PBEsol run on RbAgO (I4/mmm, no. 139), (100)-plane biaxial strain: -0.5% finished: ΔE vs. the undeformed cell = 0.249 meV/atom, mean in-plane normal stress in the tension-positive convention = -0.263 GPa
PET-OMat-S (machine-learned potential) run on MnFeGe2 (P6/mmm, no. 191), +1% (0001) biaxial strain, out-of-plane dimension fixed finished: ΔE vs. the undeformed cell = 3.083 meV/atom, mean in-plane normal stress in the tension-positive convention = 3.293 GPa
PBE run on Al2B3N5 (Cm, no. 8), -4.5% (001) biaxial strain, out-of-plane dimension fixed finished: ΔE vs. the undeformed cell = 69.85 meV/atom, mean in-plane normal stress in the tension-positive convention = -29.46 GPa
PET-MAD-S 1.6 (machine-learned potential) run on ScInN2 (C2/m, no. 12), (001)-plane biaxial strain: +1% finished: ΔE vs. the undeformed cell = 2.975 meV/atom, mean in-plane normal stress in the tension-positive convention = 3.983 GPa
MACE-MPA-0+D3(BJ) (machine-learned potential) run on Cu2InGaO4 (P-3m1, no. 164), +0.5% uniaxial deformation along [0001] finished: ΔE vs. the undeformed cell = 0.283 meV/atom, uniaxial stress (tension positive) = 1.440 GPa
PBE run on In4GaSb5 (R3m), +0.5% uniaxial strain along [11-20] finished: ΔE vs. the undeformed cell = 0.135 meV/atom, uniaxial stress (tension positive) = 0.259 GPa
PET-MAD-S 1.6+D3(BJ) (machine-learned potential) run on InGaS3 (Cm, no. 8), (010)-plane biaxial strain: -0.75% finished: ΔE vs. the undeformed cell = 0.959 meV/atom, mean in-plane normal stress in the tension-positive convention = -0.982 GPa
Stillinger-Weber (force field) run on MoSSe, 2D slab, uniaxial strain of +1.6% in the sheet plane, transverse to the shortest primitive vector finished: ΔE vs. the undeformed cell = 2.270 meV/atom, uniaxial stress (tension positive) = 1.509 N/m
SevenNet-l3i5+D3(BJ) (machine-learned potential) run on GeSi3O8 (Cmmm, no. 65), [010]–[001] shear strain: +3.38% finished: ΔE vs. the undeformed cell = 5.073 meV/atom, shear stress = 5.835 GPa
PBE run on BaFe2Al9 (P6/mmm, no. 191), (0001)-plane biaxial strain: -1.5% finished: ΔE vs. the undeformed cell = 4.047 meV/atom, mean in-plane normal stress in the tension-positive convention = -2.462 GPa
PET-MAD-S 1.6 (machine-learned potential) run on Ga2TiO5 (C2/c), +1.6% uniaxial strain along [010], other dimensions held finished: ΔE vs. the undeformed cell = 2.788 meV/atom, uniaxial stress (tension positive) = 5.498 GPa
PBEsol run on In3Ga3NAs5 (Pm, no. 6), +1.6% uniaxial deformation along [001] finished: ΔE vs. the undeformed cell = 2.094 meV/atom, uniaxial stress (tension positive) = 1.874 GPa
LDA run on ZrPtSi (F-43m, no. 216), (001)-plane biaxial strain: -1.5% finished: ΔE vs. the undeformed cell = 6.190 meV/atom, mean in-plane normal stress in the tension-positive convention = -3.555 GPa
MACE-MPA-0 (machine-learned potential) run on CdZnS2 (Cm, no. 8), +1% [001] uniaxial strain, lateral dimensions fixed finished: ΔE vs. the undeformed cell = 0.707 meV/atom, uniaxial stress (tension positive) = 0.980 GPa
PBE+D3(BJ) run on ZrPtS4 (P2/m, no. 10), [010]–[001] shear strain: +6.75% finished: ΔE vs. the undeformed cell = 10.13 meV/atom, shear stress = 2.450 GPa
PBE run on RbAgGeF6 (P3m1, no. 156), +1.6% uniaxial deformation along [0001] finished: ΔE vs. the undeformed cell = -0.127 meV/atom, uniaxial stress (tension positive) = 0.213 GPa
rev-vdW-DF2 run on SnSb2Te4 (R-3m, no. 166), (0001)-plane biaxial strain: -1.6% finished: ΔE vs. the undeformed cell = 3.583 meV/atom, mean in-plane normal stress in the tension-positive convention = -1.109 GPa
PET-OMat-S (machine-learned potential) run on Ru2GeSi (P21, no. 4), +1.5% uniaxial deformation along [010] finished: ΔE vs. the undeformed cell = 1.199 meV/atom, uniaxial stress (tension positive) = 1.846 GPa
RPBE run on C15 Laves phase BaPd2 (Fd-3m), +2.4% biaxial strain in the (001) plane, other dimensions held finished: ΔE vs. the undeformed cell = 9.639 meV/atom, mean in-plane normal stress in the tension-positive convention = 2.687 GPa
SevenNet-0 (machine-learned potential) run on Cu2PbO2 (C2/c, no. 15), -2.25% (010) biaxial strain, out-of-plane dimension fixed finished: ΔE vs. the undeformed cell = 6.414 meV/atom, mean in-plane normal stress in the tension-positive convention = -3.117 GPa
PET-OMAD-S (machine-learned potential) run on MnAl6 (Cmcm, no. 63), (001)-plane biaxial strain: +0.75% finished: ΔE vs. the undeformed cell = 1.038 meV/atom, mean in-plane normal stress in the tension-positive convention = 1.470 GPa
PET-OMAD-S (machine-learned potential) run on HfTiS4 (Cmmm, no. 65), (001)-plane biaxial strain: +3% finished: ΔE vs. the undeformed cell = 15.81 meV/atom, mean in-plane normal stress in the tension-positive convention = 3.973 GPa
PBE run on AuCuSn2 (P-3m1, no. 164), -4.5% [1-100] uniaxial strain, lateral dimensions fixed (remark: doubtful) finished: ΔE vs. the undeformed cell = 15.22 meV/atom
MACE-MPA-0 (machine-learned potential) run on hydrophilite (CaCl2), (100)-plane biaxial strain: -1% (remark: doubtful) finished: ΔE vs. the undeformed cell = 0.473 meV/atom, mean in-plane normal stress in the tension-positive convention = -0.249 GPa